When trigonal HfN3Sc2 in P-3m1, No. 164 is calculated with r2SCAN+rVV10, the net magnetic moment μ is 0.00 μB per atom.
We ran r2SCAN on tetragonal Pd5SnTe2 in I4/mmm, No. 139 and found that its net magnetic moment μ is 0.00 μB per atom.
When cubic CoInSc2 in Fm-3m, No. 225 is calculated with r2SCAN, the volume per atom is 19.4 A^3/atom.
When orthorhombic Ba2Cu4O8Y in Cmmm, No. 65 is calculated with r2SCAN, the net magnetic moment μ is 0.00 μB per atom.
When rhombohedral CaO6V2 in R-3, No. 148 is calculated with r2SCAN, the net magnetic moment μ is 0.00 μB per atom.
We ran r2SCAN on Ni2CuGaAl2 in P-3m1 and found that its density is 6.96 g cm⁻³, its ΔE vs. competing phases is 52 meV per atom, its cohesive energy per atom is 4.31 eV atom⁻¹ and its density of states at the Fermi level is 0.26 per eV per atom.
We ran r2SCAN on the cubic La3O11Pd3 (111) surface in Pn-3, No. 201 and found that its γ_surf is 1.37 J m⁻².
We ran r2SCAN on monoclinic S3ScSeSiTl in P21, No. 4 and found that its theoretical energy band gap is 2.37 eV.